{"formula": "Na2PdO3", "sg": "C2/m", "xc": "SOGGA11", "remark": "doubtful: it includes the strain energy of another functional's geometry", "formation energy from the elements [eV/atom]": -0.7}
{"formula": "Co4ZrTaSi4", "sg": "Cmmm", "xc": "HSE06", "formation energy from the elements [eV/atom]": -0.5}
{"formula": "TiW", "sg": "Pmm2", "xc": "rev-vdW-DF2", "remark": "doubtful: it includes the strain energy of another functional's geometry", "formation energy from the elements [eV/atom]": 0.0}
{"formula": "FeGa2Se4", "sg": "I-42m", "xc": "PET-OMat-S (machine-learned potential)", "formation energy from the elements [eV/atom]": -0.4}
{"formula": "InAl2NAs2", "sg": "P3m1", "xc": "PBEsol", "formation energy from the elements [eV/atom]": -0.3}
{"formula": "Mg3Ir2RuIn3", "sg": "P-62m", "xc": "r2SCAN", "formation energy from the elements [eV/atom]": -0.1}
{"formula": "In4NPAs2", "sg": "R3m", "xc": "optB88-vdW", "remark": "doubtful: it includes the strain energy of another functional's geometry", "formation energy from the elements [eV/atom]": 0.0}
{"formula": "ordered Hf0.75Zr0.25N", "sg": "P4/mmm", "xc": "mBEEF", "formation energy from the elements [eV/atom]": -1.8}
{"formula": "BaRuP", "sg": "P4/nmm", "xc": "AM05", "formation energy from the elements [eV/atom]": -0.9}
{"formula": "PtZn2Ga", "sg": "P63/mmc", "xc": "HSE06", "formation energy from the elements [eV/atom]": -0.5}
{"formula": "ordered Zn0.25Cd0.75S0.5Te0.5", "sg": "Cm", "xc": "r2SCAN", "formation energy from the elements [eV/atom]": -0.7}
{"formula": "CrCdGaF6", "sg": "P312", "xc": "HSE06", "formation energy from the elements [eV/atom]": -2.5}
{"formula": "Cu2NiSiSe2Te2", "sg": "C2", "xc": "r2SCAN", "formation energy from the elements [eV/atom]": -0.2}
{"formula": "HgCd2S2Se", "sg": "R3m", "xc": "r2SCAN", "formation energy from the elements [eV/atom]": -0.6}
{"formula": "TaNb5Si2", "sg": "P-4m2", "xc": "PBEsol", "formation energy from the elements [eV/atom]": -0.4}
{"formula": "Sc3NiGa3Ge2", "sg": "P-62m", "xc": "HSE06", "formation energy from the elements [eV/atom]": -0.7}